Fe$_{5}$Ge$_{2}$ (C2/m) | r2SCAN meta-GGA | E$_{f}$: -0.01 eV per atom
Fe$_{6}$Ga$_{2}$B (P-62m) | r2SCAN meta-GGA | net magnetic moment μ: 1.67 μ_B/atom
Ti$_{15}$IrS$_{32}$ (R3m) | r2SCAN meta-GGA | bulk modulus K: 54 GPa
HfMn$_{6}$Ga$_{2}$Sn$_{4}$ (P6/mmm) | r2SCAN meta-GGA | largest site-resolved magnetic moment: 3.61 Bohr magnetons | μ$_{0M}$: 1.03 T | magnitude of the spin polarisation of the Fermi-level density of states: 42 % | energy gain of the FM state over the most stable alternative spin configuration: 20 meV per magnetic atom
orthorhombic MnAl$_{6}$, compare: mixture | PBEsol against the same mixture relaxed again | PBEsol decomposition energy ΔE$_{decomp}$ (compound minus competing-phase mixture): -25 meV per atom
SrNb$_{2}$O$_{4}$ (Pbcm) | HSEsol | volume: 13.0 Å³/atom
ordered SbTe$_{0.5}$S$_{2.5}$ (Cmcm) | HSE06 hybrid DFT | computed band-gap energy: 0.68 eV
NbVO$_{5}$ (P4/nmm) | r2SCAN meta-GGA | theoretical density: 3.96 g cm⁻³ | E$_{hull}$ (compound itself excluded from the hull): 8 meV per atom | cohesive energy (E$_{coh}$): 6.33 eV per atom